According to harmonic transition-state theory on RPBE//rev-vdW-DF2, the reaction of adsorbed cyclo[C(CH2)CHCHCHCH] with adsorbed O to adsorbed cyclo[C(CH)CHCHCHCH] and OH on Rh(100) has a log10 of the forward rate coefficient in s⁻¹ per surface site at 200 °C, for unit coverages of the reactants of -2.1, a log10 of the forward rate coefficient in s⁻¹ per surface site at 300 °C, for unit coverages of the reactants of 0.5, a log10 of the forward rate coefficient in s⁻¹ per surface site at 400 °C, for unit coverages of the reactants of 2.3 and a log₁₀(k_−1/s⁻¹), reverse step, per site with θ = 1 for each reacting adsorbate, T = 300 °C of 3.1.
According to harmonic transition-state theory on r²SCAN+rVV10//rev-vdW-DF2, the reaction Si3H8* + F* → SiH3SiH2SiH2* + HF* on Si-terminated PtSi(011) (axes b < a < c) precovered with 5.1 F per nm² (1.58 nm² cell) (remark: the same calculation in rev-vdW-DF2 missed its lab check on clean surfaces' barriers; it may split as it lands; the surface itself rearranges) has a log10 of the forward rate coefficient in s⁻¹ per surface site at 200 °C, for unit coverages of the reactants of -9.6, a log10 of the forward rate coefficient in s⁻¹ per surface site at 300 °C, for unit coverages of the reactants of -5.7 and a log10 of the forward rate coefficient in s⁻¹ per surface site at 400 °C, for unit coverages of the reactants of -2.9.
At the harmonic transition-state theory on RPBE//rev-vdW-DF2 level, the reaction Si3H8* → SiH3SiH2SiH2* + H* on Si-terminated tetragonal WSi2(112) precovered with 8.0 Cl per nm² (1.24 nm² cell) (remark: the surface itself rearranges; the layer rearranges into a lower form than its reference; the layer has a lower arrangement that the search missed; counts from the reactant's rearranged layer; the top may be too high, as its layer is in a higher form than the reactant's; may include a further rebuilding of the surface; the reactant is unbound in this method, so this means little) shows a log10(k_f/s⁻¹) at 200 °C of -5.1, a log10(k_f/s⁻¹) at 300 °C of -2.4 and a log10(k_f/s⁻¹) at 400 °C of -0.5.
According to harmonic transition-state theory on rev-vdW-DF2, the reaction HCOOH* → COOH* + H* on Ir(111) precovered with 1.9 acac per nm² (1.61 nm² cell, acac: acetylacetonate) (remark: this method missed its lab check on clean surfaces' barriers) has a log10(k_f/s⁻¹) at 200 °C of 7.2, a log10(k_f/s⁻¹) at 300 °C of 7.9, a log10(k_f/s⁻¹) at 400 °C of 8.4 and a log₁₀(k_−1/s⁻¹), reverse step, per site with θ = 1 for each reacting adsorbate, T = 300 °C of 0.4.